Calculated properties

formula	system	functional	result
Ga/Ta co-substituted Pca2₁ Hf0.5Zr0.5O2 (Ga on 6.25% of cation sites, Ta on 6.25% of cation sites)	zero external stress, random alloy modelled by one Hf14Zr14Ga2Ta2O64 SQS	r2SCAN+rVV10	effective coordination number of Ga 5.6; average bond length of Ga 2.017 Å; effective coordination number of Hf 6.7; average bond length of Hf 2.125 Å; effective coordination number of Zr 6.7; average bond length of Zr 2.141 Å
Hf-doped layered hexagonal GaN with charge-compensating cation vacancies (Hf on 12.5%, vacancies on 4.17% of cation sites), layers held flat	zero external stress, random alloy modelled by one Ga40Hf6N48 SQS	r2SCAN+rVV10	effective coordination number of Ga 3.6; average bond length of Ga 1.949 Å; effective coordination number of Hf 4.4; average bond length of Hf 2.073 Å; effective coordination number of N 3.6; average bond length of N 1.965 Å
B1-phase GaN with Sc occupying 37.5% of cation sites	zero external stress, random alloy modelled by one Ga30Sc18N48 SQS	r2SCAN+rVV10	effective coordination number of Ga 5.9; average bond length of Ga 2.139 Å; effective coordination number of Sc 5.9; average bond length of Sc 2.196 Å; effective coordination number of N 5.9; average bond length of N 2.158 Å
(Ga, Nb) co-doped monoclinic ZrO2 (P21/c) with 12.5% Ga and 12.5% Nb on the cation sites	zero external stress, random alloy modelled by one Zr24Ga4Nb4O64 SQS	r2SCAN+rVV10	effective coordination number of Ga 5.3; average bond length of Ga 1.990 Å; effective coordination number of Zr 6.5; average bond length of Zr 2.128 Å; effective coordination number of Nb 6.1; average bond length of Nb 2.023 Å
Mg-Ti co-doped wurtzite GaN with 12.5% Mg and 12.5% Ti on the cation sites	zero external stress, random alloy modelled by one Ga36Mg6Ti6N48 SQS	r2SCAN+rVV10	effective coordination number of Ga 3.9; average bond length of Ga 1.946 Å; effective coordination number of Ti 3.9; average bond length of Ti 1.926 Å; effective coordination number of Mg 4.0; average bond length of Mg 2.048 Å
wurtzite GaN with Zn on 4.17% of the cation sites and Ti on 4.17% of the cation sites	stress-free, one quasi-random Ga44Zn2Ti2N48 cell	r2SCAN+rVV10	effective coordination number of Ga 4.0; average bond length of Ga 1.944 Å; effective coordination number of Zn 4.0; average bond length of Zn 2.020 Å; effective coordination number of Ti 4.0; average bond length of Ti 1.926 Å
layered hexagonal (held flat) GaN with Dy on 25% of the cation sites	stress-free, one quasi-random Ga36Dy12N48 cell	r2SCAN+rVV10	effective coordination number of Ga 3.6; average bond length of Ga 1.972 Å; effective coordination number of Dy 4.6; average bond length of Dy 2.258 Å; effective coordination number of N 3.5; average bond length of N 2.016 Å
cubic rocksalt (B1) GaN with zinc and zirconium substituting 25% and 25% of the cations, respectively	zero external stress, random alloy modelled by one Ga24Zn12Zr12N48 SQS	r2SCAN+rVV10	effective coordination number of Ga 5.6; average bond length of Ga 2.120 Å; effective coordination number of Zr 5.8; average bond length of Zr 2.194 Å; effective coordination number of Zn 5.6; average bond length of Zn 2.217 Å